Within PET-MAD-S 1.6 (machine-learned potential), ScCu2N2I (P-6m2) is found to have a volume of 14.4 Å³/atom.